DFT results

monoclinic ZrO2 (P21/c), F on O's site next to Nb on Zr's site, charge +1, spin 1/2, on the O site with 3 Zr at a mean 2.09 Å, about C1 symmetry, nucleus: Zr with 7 O at 2.05 to 2.29 Å, 3.37 Å from the atom with the most spin by DD-PBE0 on HSE06 geometries (remark: hardly checked against measurements for such a metal; the isotropic part lacks core polarization) -> ⁹¹Zr dipolar hyperfine term T (A∥ = a_iso + 2T) -0.62 MHz